Q: What does transition-state theory on rev-vdW-DF2//r2SCAN+rVV10 give for the etch step (*O)2SiF2 + H2O(g) → (*O)SiF2(OH) + *OH (H2O breaking the Si-O back bond; once the site has reacted with 1 HF) on a-SiO<sub>2</sub>, surface OH number density = 4.1 per nm² (at a site where one Si atom starts bonded to F at 1.57, F at 1.58, O at 1.59, O at 1.61 Å, 1.45 nm² cell) (remark: r2SCAN+rVV10 missed its lab check on barriers; one patch of a glass that a learned potential made; one site of one small amorphous model; the surface is metastable, as it has a lower form)?
A: The log10 r (r in s⁻¹ per free site) from the gas phase at 1 Torr, 25 °C is -6.6, the log10 r (r in s⁻¹ per free site) from the gas phase at 1 Torr, 250 °C is -3.0, the log10 r (r in s⁻¹ per free site) from the gas phase at 1 Torr, 600 °C is -1.0, the common logarithm of the elementary-step rate constant in s⁻¹ at 25 °C, referenced to the adsorbed state is -6.4, the common logarithm of the elementary-step rate constant in s⁻¹ at 250 °C, referenced to the adsorbed state is 1.5 and the common logarithm of the elementary-step rate constant in s⁻¹ at 600 °C, referenced to the adsorbed state is 5.7.

Q: What does RPBE give for the fcc Rh(111) / MnP-type NiSi(010) junction (listed from the bottom up, matched at 23:5 surface cells, strained by up to 0.4%, each crystal's close-packed rows turned from the last one's by 3°) (remark: the same calculation in r2SCAN missed its lab check; an idealized interface; a lower structure may exist)?
A: The adhesion work of NiSi atop Rh is 3.36 J m⁻².

Q: What does PBE0-D3(BJ)//ωB97X-D3(BJ) give for homolytic cleavage of the Ir–Cl bond in gaseous IrCl (remark: not checked against measurements)?
A: The bond dissociation energy at 0 K is 3.49 eV.

Q: What does HSE06-D3(BJ) on r2SCAN+rVV10 geometries give for a stack of 4 MoSe<sub>2</sub> monolayers arranged as AbA CaC AcA CaC (sites lettered from the bottom, anions in capitals) (remark: not checked against measurements)?
A: The change in electrostatic potential from the bottom vacuum to the top vacuum is 47.0 mV and the out-of-plane polarization P_2D (positive upward) is 0.416 pC/m.

Q: What does scalar-relativistic r2SCAN give for an isolated pair of neutral F and Ca atoms (lowest electronic state found)?
A: The E<sub>HOMO</sub> at R = 0.125 Å is -4.03 eV, the E<sub>HOMO</sub> at R = 0.15 Å is -4.26 eV, the E<sub>HOMO</sub> at R = 0.2 Å is -4.51 eV, the E<sub>HOMO</sub> at R = 0.25 Å is -4.58 eV, the E<sub>HOMO</sub> at R = 0.3 Å is -4.69 eV and the E<sub>HOMO</sub> at R = 0.35 Å is -2.96 eV.

Q: What does r2SCAN-D4/SMD//B3LYP-D4 give for the aqueous cleavage of the Si-N bond of Si(OH)2-NH in the ring Si(OH)2NH(SiH2NH) (a cluster model of silicon nitride) by acid hydrolysis with H3O⁺ (3 further explicit waters, etchant at 1 mol/L, associative path) (remark: this method missed its lab check; ωB97M-V's Si-N barriers are far below those from measured etch rates)?
A: The effective activation Gibbs energy at 25 °C (maximum rise above the lowest preceding minimum, reactants included) is 11.2 kJ/mol and the base-10 logarithm of the per-bond Eyring rate in s⁻¹ at 25 °C and an etchant concentration of 1 mol L⁻¹ is 10.8.

Q: What does hybrid DFT (HSE06) give for Li on Y's site in cubic Y2O3 (Ia-3) (on the 8a site with 6 O neighbours at a mean 2.28 Å) (remark: this charge state isn't settled)?
A: The minimum Li–O interatomic distance in charge state 0 is 2.02 Å and the off-centre displacement of the Li atom at charge 0 is 0.38 Å.

Task: estimate the r2SCAN ΔSCF result for the oxygen–arsenic complex (O<sub>C</sub>–As<sub>Si</sub>) in 4H-silicon carbide (4H polytype, charge +1, on the C site with 4 Si at 1.88 to 1.90 Å and the Si site with 4 C at 1.88 to 1.89 Å, atom: As with 3 C at 1.95 to 1.97 Å, part of the defect) (remark: such values missed their lab check).
Answer: As 3d XPS chemical shift vs. As on the Si site (q = +1) -1.65 eV, initial-state term of ΔE<sub>B</sub>(As 3d) (reference: As on the Si site, defect charge +1) -1.71 eV and final-state component of the As 3d CLS (vs. As_Si with q = +1) 0.06 eV

Q: What does r2SCAN with HSE06 band edges give for an interstitial molybdenum atom (Mo<sub>i</sub>) in zircon-type hafnium silicate (remark: a lower state may be missing)?
A: The ZPL for capture of a valence-band hole (initial charge state +1) is 4.11 eV, the relaxation energy for hole capture in charge state +1 is 0.98 eV, the mean phonon energy E<sub>ph</sub> for capture of a hole by the +1 charge state is 71 meV, the Huang–Rhys factor S (lower bound, hole capture, q = +1) is 13.7, the ΔE<sub>b</sub> (classical, nonradiative hole capture, q = +1) is 2.51 eV and the emission FWHM at room temperature for hole capture in charge state +1 is 0.66 eV.

Q: What does r2SCAN-D4/SMD//B3LYP-D4 give for the breaking of the silicon-silicon bond in Si(SiH<sub>3</sub>)<sub>2</sub>(OH)-SiH<sub>3</sub> (a molecular model of silicon) by the OH⁻ ion in water (3 further explicit waters, etchant at 1 mol/L, associative path) (remark: this method missed its lab check; the change with temperature is unreliable)?
A: The base-10 logarithm of the per-bond Eyring rate in s⁻¹ at 80 °C and an etchant concentration of 1 mol L⁻¹ is 4.7.

Task: estimate the RPBE on r2SCAN+rVV10 geometries result for single zinc adatom on suspended monolayer HfSe<sub>2</sub> (1T polytype) without defects (remark: the same calculation in r2SCAN+rVV10 missed its lab check).
Answer: binding energy at the global-minimum site with respect to the free atom, positive if bound -0.13 eV

Q: What does TASK give for RhNb (Pmma) (remark: not checked against measurements; the lattice has imaginary phonons at 295 K in one or more functionals)?
A: The ballistic conductance per unit area across the (001) plane is 0.913 ×10¹⁵ S/m², the ballistic conductance per unit area across the (100) plane is 0.704 ×10¹⁵ S/m², the ballistic conductance per unit area across the (010) plane is 0.969 ×10¹⁵ S/m², the ballistic conductance per unit area across the (110) plane is 0.975 ×10¹⁵ S/m², the ballistic conductance per unit area across the (101) plane is 0.903 ×10¹⁵ S/m² and the ballistic conductance per unit area across the (011) plane is 1.03 ×10¹⁵ S/m².

Task: estimate the a collision-limit estimate on CCSD(T)//PBE0-D3(BJ) with Lindemann falloff result for the gas-phase reaction SiCl3OC(CH3)(CHC(CH3)(O)) → SiCl3OC(CH3)(CHCO) + CH3 (remark: not checked against measurements).
Answer: log k upper limit (base 10, k in s⁻¹) at 300 °C and 100 Pa N<sub>2</sub> -13.7

Q: What does DFT (r2SCAN) give for V_O near the a-Al<sub>2</sub>O<sub>3</sub>/a-InGaZnO<sub>4</sub> interface (0.6 Å into the amorphous Al2O3 from interface 1, at a site bonded to 3 Al, Fermi level at the VBM of amorphous InGaZnO4, against O2 molecules) (remark: one site in one model; not converged with the cell's size; a lower structure may be missing; not checked against measurements)?
A: The formation energy for a defect charge of +2 is -0.12 eV.

Q: What does DD-PBE0 on HSE06 geometries give for interstitial N next to interstitial O in diamond cubic Si (Fd-3m) (charge 0, spin 1/2, about Cs symmetry, nucleus: Si with 1 N at 1.72 Å and 2 Si at 2.29 Å, with the most spin) (remark: this charge is never the stable one; the isotropic part lacks core polarization)?
A: The A<sub>iso</sub>(²⁹Si) is -155 MHz and the A<sub>dip</sub>(²⁹Si) (A∥ = A<sub>iso</sub> + 2A_dip) is -45.2 MHz.

Q: What does r2SCAN+rVV10 give for wurtzite-type AlN with lutetium substituted on 33.3% of the cation sites ((0001) film at -1% biaxial strain, one quasi-random Al32Lu16N48 cell)?
A: The effective coordination number of Al is 4.0, the average bond length of Al is 1.910 Å, the effective coordination number of Lu is 4.0, the average bond length of Lu is 2.157 Å, the effective coordination number of N is 3.6 and the average bond length of N is 1.955 Å.

Task: estimate the ωB97M-V/SMD//B3LYP-D4 with no outer waters and a literature proton hydration energy result for the aqueous deprotonation reaction [V(OH)<sub>2</sub>(H<sub>2</sub>O)<sub>4</sub>]⁺ → [V(OH)<sub>3</sub>(H<sub>2</sub>O)<sub>3</sub>] + H⁺ (remark: this method missed its lab check; the method's mean absolute error on like measurements is 4.1 log units).
Answer: negative base-10 logarithm of the acid dissociation constant at 25 °C 6.7 and Δ<sub>r</sub>G° at 25 °C 38.4 kJ/mol

Task: estimate the DFT (r2SCAN) result for an In atom (bonded to 6 O; 3.96 Å from the defect) at an O vacancy holding one H (charge -1; as H on metal; the missing O was bonded to 1 In and 3 Ga; nearest metals Ga at 2.0 Å, Ga at 2.2 Å, Ga at 2.5 Å, In at 2.5 Å and In at 2.9 Å) in a-InGaZnO<sub>4</sub> (remark: such values missed their lab check, which had only other elements; a learned potential made the glass; metals trap two of the electrons, and in HSE06 such forms are almost never as stable as charge +1).
Answer: QCC C_Q for In-115 181 MHz and EFG asymmetry parameter η 0.70

Q: What does PBE0-D3(BJ)/SMD//B3LYP-D4 give for the cleavage of the Ge-H bond in GeH<sub>2</sub>(GeH<sub>3</sub>)-H (Ge cluster model) by aqueous OH⁻ (3 further explicit waters, etchant at 1 mol/L, direct path with no adduct) (remark: this method missed its lab check; rough, as its top isn't a saddle; ωB97M-V's barriers for Ge and SiGe are far above those from measured etch rates)?
A: The effective activation Gibbs energy at 25 °C (maximum rise above the lowest preceding minimum, reactants included) is 130.5 kJ/mol and the base-10 logarithm of the per-bond Eyring rate in s⁻¹ at 25 °C and an etchant concentration of 1 mol L⁻¹ is -10.1.

Q: What does DFT (r2SCAN) give for the 11 non-hydroxyl O atoms (those within 4 Å of the defect) at interstitial H (charge +1; as a hydroxyl; nearest metals Zn at 2.4 Å, Zn at 2.5 Å, Zn at 2.7 Å, Ga at 3.1 Å and Ga at 3.1 Å) in amorphous mixed oxide of indium, gallium and zinc in the atomic proportions 1:2:1 (remark: not checked against measurements; a learned potential made the glass; without the cell's charged background, about 0.2 eV higher per unit of positive charge)?
A: The mean O 1s ΔBE (initial state, same atoms, defective minus defect-free) is 0.10 eV.

Q: What does PBE0-D3(BJ) give for gaseous Rh(OAc)3?
A: The r(Rh-O) between the central atom and the ligand is 2.041 Å, the IAO partial charge of the central Rh atom is 1.17 e and the central-atom Rh charge from Bader charge analysis is 1.41 e.

Q: What does HSE06 on r2SCAN geometries give for a Zn atom (bonded to 4 O; 3.80 Å from the defect) at interstitial H (charge -1; as H on metal; nearest metals In at 1.7 Å, In at 1.9 Å, In at 2.7 Å, In at 2.8 Å and In at 3.4 Å) in amorphous In-Zn oxide (In:Zn = 1:1) (remark: such values missed their lab check; a learned potential made the glass; usually not the lowest form at this charge; the sign means little, as η is near 1)?
A: The ⁶⁷Zn NQCC (C_Q) is -27.8 MHz.

Task: estimate the RPBE on r2SCAN geometries result for magnesium on the ruthenium sublattice at the γ<sub>us</sub> configuration for (10-10) slip by 1/3[-12-10] in ruthenium (Ru) (P6<sub>3</sub>/mmc) (remark: not checked against measurements).
Answer: E<sub>seg</sub> at the site nearest the fault plane, negative for binding -0.577 eV

Task: estimate the rev-vdW-DF2 result for *CH<sub>2</sub>CH → *C<sub>2</sub>H<sub>2</sub> + *H over Mo(110) (remark: not checked against measurements).
Answer: reaction energy E<sub>rxn</sub>, non-interacting separate adsorbates -1.13 eV